Calculated properties

[HISS] model 2 of the a-SiO₂/a-InGaZnO₄ interface with a nearby O vacancy and added F, 0.4 Å into the amorphous SiO2 from interface 1 (remark: one site in one model; includes a wider rearrangement of the stack; not checked against measurements): defect passivation energy, F₂ molecule reference, mid-gap Fermi level of amorphous InGaZnO₄ (negative = energy released) = -5.84 eV, reaction energy of passivation by HF with release of 1/2 H₂, Fermi level at midgap of amorphous InGaZnO₄ (negative = exothermic) = -2.80 eV